Simulation summary

Task: estimate the r²SCAN's bands fitted to HSE06's (with spin-orbit coupling) result for Ag2AuGe2Si3P6 [I-42m] (temperature: 900, bands: hse06, doping: 19).
Answer: HSE06+SOC band gap of the bands used (negative for band overlap) 0.77 eV

Q: What does r²SCAN's bands fitted to HSE06's (with spin-orbit coupling) give for hexagonal HfTe [P-6m2]?
A: The HSE06+SOC band gap of the bands used (negative for band overlap) is -0.13 eV.

Task: estimate the r²SCAN's bands fitted to HSE06's (with spin-orbit coupling) result for rhombohedral LaScPd2Bi2 [R3m] (temperature: 300, bands: hse06, doping: 20).
Answer: HSE06+SOC band gap of the bands used (negative for band overlap) 0.15 eV

Q: What does r²SCAN's bands fitted to HSE06's (with spin-orbit coupling) give for Ba3MgTe2S3 [P63/m] (temperature: 600, bands: hse06, doping: 19)?
A: The HSE06+SOC band gap of the bands used (negative for band overlap) is 0.70 eV.